Relaxed structures from a DFT study of Pt on Si's site next to Te on Si's site in Si (Fd-3m)

They can include metastable forms, forms that only their symmetry keeps from distorting, and reference structures, such as a clean host or a free molecule. Many lattices were held, and may come from another functional. Learned potentials proposed many of the starting structures, and made any amorphous part.

A supercell with the defect (1 Pt, 214 Si and 1 Te atoms), relaxed in r2SCAN:
216
Lattice="16.3327 0 0 0 0 16.3327 0 -16.3327 0" pbc="T T T"
Si 11.662 -4.917 0.506
Si 8.695 -1.949 0.507
Si 6.132 -15.651 0.687
Si 0.684 -15.642 0.678
Si 11.624 -15.623 0.654
Si 8.863 -12.95 0.696
Si 3.409 -12.929 0.684
Si 14.301 -12.926 0.678
Si 0.682 -10.202 0.684
Si 6.121 -10.223 0.686
Si 11.572 -10.217 0.684
Si 3.388 -7.489 0.686
Si 8.84 -7.514 0.68
Si 14.292 -7.479 0.687
Si 6.097 -4.771 0.68
Si 0.659 -4.747 0.697
Si 3.394 -2.039 0.684
Si 14.315 -1.986 0.659
Si 4.768 -14.293 2.047
Si 10.238 -14.321 2.042
Si 15.69 -14.253 2.045
Si 2.053 -11.558 2.041
Si 7.492 -11.584 2.042
Si 12.935 -11.576 2.044
Si 4.741 -8.87 2.037
Si 10.207 -8.861 2.044
Si 15.651 -8.843 2.047
Si 7.413 -6.198 2.019
Si 2.026 -6.118 2.043
Te 10.148 -3.463 1.996
Si 4.75 -3.404 2.044
Si 15.62 -3.372 2.044
Si 2.035 -0.676 2.044
Si 13.007 -0.595 2.001
Si 12.94 -6.117 2.071
Si 7.494 -0.671 2.071
Si 8.973 -15.754 3.432
Si 3.402 -15.654 3.405
Si 14.333 -15.609 3.374
Si 6.157 -12.964 3.409
Si 0.705 -12.906 3.401
Si 11.58 -12.944 3.408
Si 3.398 -10.213 3.407
Si 8.846 -10.221 3.408
Si 14.29 -10.208 3.405
Si 0.647 -7.454 3.41
Si 6.081 -7.529 3.41
Si 11.559 -7.491 3.403
Si 3.39 -4.765 3.408
Si 14.188 -4.639 3.433
Si 6.12 -2.052 3.403
Si 0.666 -2.031 3.408
Pt 11.691 -1.925 3.361
Si 8.678 -4.933 3.505
Si 7.546 -14.351 4.753
Si 2.044 -14.287 4.764
Si 12.945 -14.305 4.763
Si 4.777 -11.585 4.761
Si 10.215 -11.58 4.762
Si 15.657 -11.567 4.765
Si 7.482 -8.858 4.764
Si 2.026 -8.834 4.761
Si 12.931 -8.844 4.766
Si 4.753 -6.128 4.764
Si 10.227 -6.138 4.801
Si 15.593 -6.065 4.754
Si 2.03 -3.396 4.762
Si 7.474 -3.384 4.8
Si 4.767 -0.681 4.766
Si 15.636 -0.666 4.763
Si 12.806 -3.259 4.865
Si 10.358 -0.802 4.858
Si 0.677 -15.652 6.121
Si 6.141 -15.663 6.123
Si 3.408 -12.934 6.125
Si 8.859 -12.948 6.122
Si 14.292 -12.933 6.121
Si 0.678 -10.203 6.125
Si 6.123 -10.219 6.126
Si 11.569 -10.212 6.123
Si 3.392 -7.487 6.126
Si 8.839 -7.499 6.136
Si 14.281 -7.47 6.124
Si 0.663 -4.752 6.123
Si 6.112 -4.772 6.136
Si 3.398 -2.042 6.123
Si 11.592 -15.649 6.163
Si 11.57 -4.751 6.169
Si 8.866 -2.041 6.164
Si 14.294 -2.022 6.164
Si 4.774 -14.294 7.478
Si 10.22 -14.287 7.499
Si 15.657 -14.287 7.487
Si 2.045 -11.566 7.481
Si 7.488 -11.584 7.477
Si 12.936 -11.568 7.483
Si 4.759 -8.852 7.481
Si 10.21 -8.857 7.49
Si 15.65 -8.837 7.478
Si 2.027 -6.123 7.477
Si 7.482 -6.129 7.494
Si 12.922 -6.135 7.505
Si 4.754 -3.401 7.49
Si 10.193 -3.419 7.531
Si 15.658 -3.391 7.501
Si 2.042 -0.675 7.483
Si 7.479 -0.69 7.501
Si 12.951 -0.66 7.53
Si 3.409 -15.652 8.841
Si 8.85 -15.655 8.847
Si 0.685 -12.926 8.844
Si 6.127 -12.936 8.845
Si 3.401 -10.21 8.848
Si 8.844 -10.221 8.842
Si 14.292 -10.201 8.841
Si 0.676 -7.484 8.845
Si 6.116 -7.494 8.845
Si 3.39 -4.766 8.842
Si 14.289 -4.761 8.848
Si 14.308 -15.636 8.875
Si 11.576 -12.925 8.852
Si 11.566 -7.496 8.856
Si 8.834 -4.777 8.875
Si 0.686 -2.035 8.853
Si 6.117 -2.045 8.854
Si 11.572 -2.039 8.859
Si 2.05 -14.288 10.201
Si 7.489 -14.294 10.205
Si 12.938 -14.277 10.22
Si 4.765 -11.572 10.205
Si 10.211 -11.573 10.204
Si 15.656 -11.562 10.201
Si 7.481 -8.858 10.2
Si 2.038 -8.846 10.205
Si 12.929 -8.848 10.207
Si 4.753 -6.13 10.2
Si 10.204 -6.139 10.217
Si 15.65 -6.122 10.206
Si 2.039 -3.4 10.205
Si 7.472 -3.407 10.217
Si 12.933 -3.401 10.213
Si 4.763 -0.682 10.205
Si 10.21 -0.678 10.213
Si 15.666 -0.673 10.22
Si 6.124 -15.653 11.564
Si 0.696 -15.645 11.573
Si 11.572 -15.647 11.57
Si 3.406 -12.931 11.569
Si 8.847 -12.932 11.564
Si 14.298 -12.916 11.573
Si 0.68 -10.205 11.569
Si 6.123 -10.214 11.569
Si 11.573 -10.214 11.554
Si 3.397 -7.488 11.569
Si 8.841 -7.503 11.567
Si 14.291 -7.486 11.565
Si 0.679 -4.764 11.565
Si 6.107 -4.77 11.567
Si 11.57 -4.77 11.565
Si 3.398 -2.038 11.554
Si 8.841 -2.041 11.565
Si 14.296 -2.039 11.57
Si 4.769 -14.293 12.929
Si 10.215 -14.281 12.926
Si 15.662 -14.282 12.925
Si 2.043 -11.568 12.928
Si 7.486 -11.576 12.928
Si 12.934 -11.55 12.922
Si 4.759 -8.852 12.927
Si 10.201 -8.877 12.912
Si 15.651 -8.842 12.93
Si 2.035 -6.125 12.929
Si 7.469 -6.141 12.916
Si 12.931 -6.126 12.926
Si 4.734 -3.41 12.913
Si 10.206 -3.405 12.915
Si 15.662 -3.395 12.926
Si 2.061 -0.677 12.923
Si 7.484 -0.68 12.925
Si 12.94 -0.671 12.926
Si 3.411 -15.649 14.295
Si 8.847 -15.645 14.282
Si 14.303 -15.64 14.283
Si 0.685 -12.926 14.295
Si 6.128 -12.936 14.292
Si 11.578 -12.907 14.271
Si 3.401 -10.21 14.292
Si 8.847 -10.224 14.295
Si 14.294 -10.2 14.295
Si 0.675 -7.482 14.293
Si 6.116 -7.494 14.293
Si 11.574 -7.527 14.254
Si 3.387 -4.764 14.296
Si 8.837 -4.774 14.258
Si 14.298 -4.763 14.283
Si 0.702 -2.033 14.273
Si 6.084 -2.037 14.254
Si 11.567 -2.043 14.271
Si 12.94 -14.258 15.617
Si 4.765 -11.574 15.649
Si 7.477 -8.864 15.648
Si 2.037 -8.845 15.649
Si 10.175 -6.193 15.582
Si 4.747 -6.134 15.648
Si 7.419 -3.436 15.582
Si 12.96 -3.363 15.634
Si 10.247 -0.65 15.633
Si 15.683 -0.671 15.62
Si 2.049 -14.288 15.653
Si 7.494 -14.292 15.657
Si 10.212 -11.58 15.657
Si 15.656 -11.561 15.654
Si 12.928 -8.846 15.66
Si 15.651 -6.116 15.658
Si 2.03 -3.398 15.657
Si 4.765 -0.682 15.66
